Calculated properties

O interstitial at the SiO2/Si0.75Ge0.25(001) interface (Si0.75Ge0.25 strained to Si), Si0.75Ge0.25 side of interface 1, 1.8 Å in, coordinated by 2 Si when charged 0 and by 2 Si when charged -2 by HSE06 (remark: one site in one model; shallow levels aren't counted; the defect moves or rebonds away from this site) => stable charge state q for EF anywhere in the Si0.75Ge0.25 band gap 0.00 e